compound & space group & method & DOS(E$_F$) [per eV per atom] \\
\hline
tetragonal Sr$_4$ZnIn$_3$ & P4/mmm, No. 123 & DFT (r2SCAN) & 0.56 \\
monoclinic Sc$_2$Nb$_4$Ga$_3$C$_3$ & C2/c, No. 15 & DFT (r2SCAN) & 0.55 \\
orthorhombic NbSi & Cmcm, No. 63 & DFT (r2SCAN) & 0.51 \\
hexagonal Ta$_2$SnB & P6$_3$/mmc, No. 194 & DFT (r2SCAN) & 0.48 \\
monoclinic HfZr$_6$Rh$_2$ & C2/m, No. 12 & DFT (r2SCAN) & 0.88 \\
Y2FeSn2 & C2/m & DFT (r2SCAN) & 0.54 \\
orthorhombic Eu$_3$VO$_6$ & Cmc2$_1$, No. 36 & DFT (r2SCAN) & 0.96 \\
cubic Cs$_4$KMg$_3$F$_{12}$ & Im-3m, No. 229 & DFT (r2SCAN) & 0.89 \\
monoclinic Ta$_2$Al$_3$ & C2/m, No. 12 & DFT (r2SCAN) & 0.39 \\
tetragonal Sr$_2$PtZn$_3$Ga$_4$ & P-4m2, No. 115 & DFT (r2SCAN) & 0.41 \\
cubic Laves phase NbCo$_2$ & - & DFT (r2SCAN) & 0.69 \\
hexagonal ScZr$_3$ & P6$_3$/mmc, No. 194 & DFT (r2SCAN) & 0.70 \\